DFT results

1. the aqueous cleavage of the Si-O bond of Si(NH2)(OH)2-OSiH3 (a cluster model of silicon oxynitride) by HF2⁻ with NH4⁺, 3 further explicit waters, etchant at 1 mol/L, its parts already together, associative path: ωB97M-V/C-PCM//B3LYP-D4 (remark: this method missed its lab check; the change with temperature is unreliable; probably overstates the barrier, as another protonated group would leave first; a lower path may exist) log10 of the per-bond transition state theory rate in s⁻¹ at 80 °C with 1 M preformed etchant complex 3.8
2. the aqueous cleavage of the Ta-O bond of TaO(OH)2-OTaO(OH)2 (a cluster model of Ta2O5) by two HF, 3 further explicit waters, etchant at 1 mol/L, its parts already together, a path on which the metal first binds the new group: ωB97M-V/SMD//B3LYP-D4 (remark: this method missed its lab check; rough, as its top isn't a saddle; the metal has fewer neighbors than in many solids, so may react far more easily than its film; the metal may hold too few waters; ωB97M-V's barriers on metals are below measured ones; forms with a further bridge, which can be much lower, were left out) log10 of the per-bond transition state theory rate in s⁻¹ at 25 °C with 1 M preformed etchant complex 0.6
3. aqueous oxidation of the Si-H bond of Si-H at a corner of a ten-atom cage cut from silicon and capped with H, as on a (111) face (a cluster model of silicon) by H2O2 with F⁻, stepwise oxidation mechanism, with 3 additional explicit waters, etchant as a preformed complex at 1 M: r2SCAN-D4/SMD//B3LYP-D4 (remark: this method missed its lab check; the change with temperature is unreliable) log10 of the per-bond transition state theory rate in s⁻¹ at 80 °C with 1 M preformed etchant complex -0.7
4. cleavage of the Zn–O bond of the Zn(OH)(H2O)2–OZn(OH)(H2O)2 cluster by H2SO4 in aqueous solution (model of In, Ga, Zn or Sn oxide, e.g. IGZO or ITO), extra explicit H2O: 3, etchant: 1 mol/L, preassociated, pathway: metal binds incoming ligand first: r2SCAN-D4/SMD//B3LYP-D4 (remark: this method missed its lab check; the change with temperature is unreliable; the metal has fewer neighbors than in many solids, so may react far more easily than its film; the metal may hold too few waters; ωB97M-V's barriers on metals are below measured ones; forms with a further bridge, which can be much lower, were left out) log10 of the per-bond transition state theory rate in s⁻¹ at 80 °C with 1 M preformed etchant complex 8.7, log10 of the per-bond transition state theory rate in s⁻¹ at 160 °C with 1 M preformed etchant complex 9.1
5. the aqueous cleavage of the Si-O bond of Si(OSiH3)2F-OSiH3 (a cluster model of SiO2) by acetic acid, 3 further explicit waters, etchant at 1 mol/L, associative path: ωB97M-V/C-PCM//B3LYP-D4 (remark: this method missed its lab check; the change with temperature is unreliable) common logarithm of the transition-state theory (TST) rate per bond per second in 1 molar etchant at 80 °C -0.6
6. the aqueous cleavage of the Y-O bond of YF2(H2O)-OY(OH)2(H2O) (a cluster model of Y2O3) by HF with H3O⁺, 3 further explicit waters, etchant at 1 mol/L, its parts already together, a path on which the metal first binds the new group: LC-ωPBE-D3(BJ)/SMD//B3LYP-D4 (remark: this method missed its lab check; the change with temperature is unreliable; the metal has fewer neighbors than in many solids, so may react far more easily than its film; the metal may hold too few waters; ωB97M-V's barriers on metals are below measured ones; forms with a further bridge, which can be much lower, were left out) log10 of the per-bond transition state theory rate in s⁻¹ at 80 °C with 1 M preformed etchant complex 6.6
7. NH3-promoted Si–N hydrolysis of the silicon nitride model cluster Si(NHSiH3)F2-NHSiH3 in water, 3 added explicit waters, c(etchant) = 1 mol/L, along the associative path: PBE0-D3(BJ)/SMD//B3LYP-D4 (remark: this method missed its lab check; the change with temperature is unreliable; ωB97M-V's Si-N barriers are far below those from measured etch rates) common logarithm of the transition-state theory (TST) rate per bond per second in 1 molar etchant at 80 °C 5.1
8. aqueous-phase oxidation of the Si-Si bond of Si(OH)3-Si(SiH3)2GeH3 (SiGe cluster model) by PAA, 1 M etchant, +3 explicit H2O, multi-step oxidation: LC-ωPBE-D3(BJ)/SMD//B3LYP-D4 (remark: this method missed its lab check; the change with temperature is unreliable) common logarithm of the transition-state theory (TST) rate per bond per second in 1 molar etchant at 80 °C -1.2
9. Si-N bond breaking by OH⁻(aq) in SiCN modeled as a SiF3-NHCH3 cluster, 3 added explicit waters, c(etchant) = 1 mol/L, along the associative path: ωB97M-V/C-PCM//B3LYP-D4 (remark: this method missed its lab check; the change with temperature is unreliable; ωB97M-V's Si-N barriers are far below those from measured etch rates) common logarithm of the transition-state theory (TST) rate per bond per second in 1 molar etchant at 80 °C 6.3
10. Zn–Se bond oxidation in Zn(OH)(H2O)2-SeH (ZnSe cluster model) by aqueous Br2, 1 M etchant, +3 explicit H2O, multi-step oxidation: LC-ωPBE-D3(BJ)/SMD//B3LYP-D4 (remark: this method missed its lab check; the change with temperature is unreliable; the metal has fewer neighbors than in many solids, so may react far more easily than its film; the metal may hold too few waters; ωB97M-V's barriers on metals are below measured ones) common logarithm of the transition-state theory (TST) rate per bond per second in 1 molar etchant at 80 °C 9.7
11. Si-O bond breaking by H2PO4⁻(aq) in SiO2 modeled as a Si(OSiH3)(OH)F-OSiH3 cluster, 3 added explicit waters, c(etchant) = 1 mol/L, along the associative path: r2SCAN-D4/SMD//B3LYP-D4 (remark: this method missed its lab check; the change with temperature is unreliable) common logarithm of the transition-state theory (TST) rate per bond per second in 1 molar etchant at 80 °C 6.8, common logarithm of the transition-state theory (TST) rate per bond per second in 1 molar etchant at 160 °C 5.9
12. breaking of the Cd-S bond in a cluster model of CdS, Cd(OH)(H2O)2-SH, on reaction with HBr in the aqueous phase, extra explicit H2O: 3, etchant: 1 mol/L, preassociated, pathway: metal binds incoming ligand first: ωB97M-V/C-PCM//B3LYP-D4 (remark: this method missed its lab check; the change with temperature is unreliable; the metal has fewer neighbors than in many solids, so may react far more easily than its film; the metal may hold too few waters; ωB97M-V's barriers on metals are below measured ones) log10 of the per-bond transition state theory rate in s⁻¹ at 80 °C with 1 M preformed etchant complex 5.6
13. Ta-O bond breaking by OH⁻(aq) in Ta2O5 modeled as a TaO(OH)2-OTaO(OH)2 cluster, without additional explicit water molecules, etchant 1 mol L⁻¹, hydrolysis route: r2SCAN-D4/SMD//B3LYP-D4 (remark: this method missed its lab check; the change with temperature is unreliable; rough, as its top isn't a saddle; the metal has fewer neighbors than in many solids, so may react far more easily than its film; the metal may hold too few waters; with so few waters the barrier may be far off; ωB97M-V's barriers on metals are below measured ones; forms with a further bridge, which can be much lower, were left out) common logarithm of the transition-state theory (TST) rate per bond per second in 1 molar etchant at 80 °C 3.6